DFT results

tetragonal ZnCdO2 (P-4m2, tetragonal) by WC (remark: doubtful: it includes the strain energy of another functional's geometry) → mixing energy relative to ZnO and CdO in the F-43m structure 20.25 meV per atom
cubic Zn3CdO4 (P-43m, cubic) by HSE06 (remark: doubtful: it includes the strain energy of another functional's geometry) → mixing energy relative to ZnO and CdO in the F-43m structure 25.78 meV per atom
cubic ZnCd3O4 (P-43m, cubic) by PBEsol+D3(BJ) (remark: doubtful: it includes the strain energy of another functional's geometry) → mixing energy relative to ZnO and CdO in the F-43m structure 9.524 meV per atom